HSE gives substitutional carbon on the oxygen site complexed with substitutional carbon on the oxygen site in alpha-Al₂O₃ (defect charge +1, electron spin 1/2, point symmetry ~C1) a net spin on all the Al atoms of 0.25 electrons, a net spin on all the C atoms of 0.62 electrons and a net spin on all the O atoms of 0.13 electrons.